First-principles data

* Ca2In (space group Pnma): r2SCAN share of sunlight that a flat surface absorbs 42 %, plasmonic quality −ε1/ε2 at 555 nm 0.37, reflectance at 555 nm 57 %, transmittance of daylight through a film 10 nm thick 32 %, contrast of the reflectance between polarisations at 555 nm 17 points
* BaPtH4 (space group I4/mcm): r2SCAN+rVV10 density 6.70 g/cm³, cohesive energy 3.48 eV/atom
* orthorhombic Be2ZnI4Cl2 (space group Ibam, orthorhombic): r2SCAN+rVV10, averaged at 300 K mean hole mass 1.48 mₑ
* monoclinic MoSiP (space group C2/m, monoclinic): r2SCAN density 5.71 g/cm³, cohesive energy 4.93 eV/atom, states at Fermi level 0.119 per eV per atom
* hexagonal AlSc2 (space group P6_3/mmc, hexagonal): r2SCAN largest atomic moment 0.32 μB, magnetisation 0.14 T, size of the spin polarisation at Fermi level 53 %
* tetragonal BiPtPd (space group I4/mmm, tetragonal): PBE volume 19.8 Å³/atom
* rhombohedral LiInSe2 (lithium indium diselenide) (space group R-3m, rhombohedral): r2SCAN energy of formation -0.99 eV/atom
* trigonal BeMg2P2 (space group P3m1, trigonal), start: r²SCAN: G₀W₀@r2SCAN least direct gap by G0W0 from r2SCAN 2.98 eV, excess of the least direct gap over the band gap by G0W0 from r2SCAN 1.23 eV
* orthorhombic MoK2O3F2 (space group Pna2_1, orthorhombic): r2SCAN largest longitudinal piezoelectric stress coefficient 0.94 C/m², largest longitudinal piezoelectric strain coefficient 15.5 pC/N, largest longitudinal piezoelectric voltage coefficient 178.0 mV m/N, largest piezoelectric shear coefficient 19.7 pC/N, hydrostatic piezoelectric coefficient 10.3 pC/N, largest coupling of a longitudinal thickness vibration 14.6 %
* monoclinic Sn2In2Mg (space group C2/m, monoclinic): r2SCAN width of the hyperbolic range of photon energy 0.00 eV, chroma C* 1, lightness L* 94, redness a* 0.00, yellowness b* -1, least plasma energy over polarisations 7.52 eV
* trigonal Mo2WSe6 (space group P3m1, trigonal): r2SCAN+D4 net moment 0.00 μB/atom
* triclinic ordered K0.5Li0.5BeF3 (space group P1, triclinic): r2SCAN+rVV10 energy of formation -3.37 eV/atom
* hexagonal Cs3OBr (space group P6_3/mmc, hexagonal): r2SCAN+rVV10 with independent particles and HSE06's gap electronic permittivity by independent particles 3.25, Abbe number 19.5, spread of the onset of absorption between polarisations 0.15 eV, limiting solar efficiency of a film 500 nm thick 2.4 %, absorption coefficient at 589 nm 0.00 per μm
* orthorhombic K2ZnCl4 (potassium tetrachlorozincate) (space group Pnma, orthorhombic): HSE06 computed least direct gap 5.96 eV
* monoclinic LaGe2O5F (space group Cm, monoclinic): r2SCAN net moment 0.00 μB/atom
* tetragonal ZrGeSb (space group P4/nmm, tetragonal): r2SCAN resistivity at 300 K of a square wire 8 nm wide in r2SCAN 37.3 μΩ cm
* orthorhombic In5Ti2 (space group Cmmm, orthorhombic): r2SCAN (remark: the magnetic order is undecided) largest atomic moment 0.54 μB, magnetisation 0.00 T, size of the spin polarisation at Fermi level 0.0 %, lead of parallel spins over the best other order -3 meV per magnetic atom
* hexagonal AlGaY (space group P-6m2, hexagonal): r2SCAN+rVV10 density 4.85 g/cm³, energy above competing phases 25 meV/atom, cohesive energy 4.37 eV/atom, states at Fermi level 0.41 per eV per atom
* monoclinic Ca2P2Se6 (space group P2_1/c, monoclinic): HSE06 computed least direct gap 3.21 eV
* HgF2·H2O (space group Cm), start: r²SCAN: G₀W₀@r2SCAN least direct gap by G0W0 from r2SCAN 4.91 eV, excess of the least direct gap over the band gap by G0W0 from r2SCAN 0.07 eV
* tetragonal Al3Rh4Mg (space group I4/mmm, tetragonal): r2SCAN plasma energy in r2SCAN 4.98 eV, resistivity at 300 K of a square wire 8 nm wide in r2SCAN 25.8 μΩ cm, phonon-limited resistivity at 77 K by Ziman's formula in r2SCAN 0.30 μΩ cm, rise of the phonon-limited resistivity with temperature at 300 K in r2SCAN 0.397 % per K, Drude lifetime of the electrons at 300 K in r2SCAN 70.7 fs, ratio of the highest to the lowest resistivity by direction in r2SCAN 1.05
* tetragonal P4N4Cl8 (space group I-42m, tetragonal): r2SCAN+D4 net moment 0.00 μB/atom
* rhombohedral Ge2SeBr2 (space group R-3m, rhombohedral): r2SCAN+rVV10 net moment 0.00 μB/atom
* SnPO3F (space group R3): HSE06 computed least direct gap 5.48 eV